tetragonal LaPtSi (I41md, tetragonal), ε_biax = -0.5% in the (001) plane by DFT (PBEsol) => theoretical electronic band gap 0.00 eV; vs measured: unstrained LaPtSi (tI12, I41md): band gap 0 eV (a metal, no gap)
monoclinic Nb2S5 (C2/m, monoclinic) by vdW-DF3-opt2 => theoretical electronic band gap 0.00 eV
orthorhombic CsLaZnTe3 (Cmcm, orthorhombic) by DD-r2SCANH => theoretical electronic band gap 2.89 eV; vs measured: band gap 2.12 eV (orthorhombic, approximate)
SrLaZnIn (F-43m) by HSE06 hybrid DFT => theoretical electronic band gap 0.00 eV
triclinic Cd2HgSeTe2 (P1, triclinic) by PBEsol0 => theoretical electronic band gap 1.50 eV
cubic NaAuTe (F-43m, cubic) by SCAN0 => theoretical electronic band gap 0.51 eV
FrAgCu2TeSe (Cm), 1 + 1 superlattice by PBE0 => theoretical electronic band gap 3.02 eV
In3Ga3PAs5 (Pmm2) by DFT-LDA => theoretical electronic band gap 0.00 eV
HfTiSb (P4/nmm) by HSE12s => theoretical electronic band gap 0.00 eV
rhombohedral GaBP2 (R3m, rhombohedral), +1.5% axial strain in the [1-100] direction by HSE03 => theoretical electronic band gap 0.90 eV
fluorite-type SrCl2 (Fm-3m, cubic), -1.6% axial strain in the [110] direction by HSE06+D3 => theoretical electronic band gap 6.65 eV; vs measured: unstrained SrCl2 (Fm-3m): band gap 7.5 eV
CsAcTeSe (R3m), -1% uniaxial strain along [11-20] by r2SCAN meta-GGA => theoretical electronic band gap 2.35 eV